At the HSE06 hybrid DFT level, trigonal RbMgCrI6 (P312, no. 149) shows a net magnetic moment μ of 0.33 μB per atom. At the rev-vdW-DF2 level, orthorhombic GaB3N4 (Imm2, no. 44) (2 GPa) shows a calculated direct gap Eg,dir of 2.074 eV.